Simulation summary

hydroxylated β-Ga<sub>2</sub>O<sub>3</sub>(010) surface with 5.8 terminal and 5.8 bridging OH groups per nm², O atom (in CH3O3S; bonded to S; accepting an H bond from O; one of 2 alike) of the adsorbed product of the step OH* + MeSO3H → O3SMe* + H2O, at a coverage of 0.73/nm²
functional: r²SCAN+rVV10
remark: the product may have lower forms
bond distance R(O–S): 1.45 Å
r(H···A) as hydrogen-bond acceptor from O–H: 2.01 Å
height above the topmost non-hydrogen atom of the adsorbate-free surface: 1.3 Å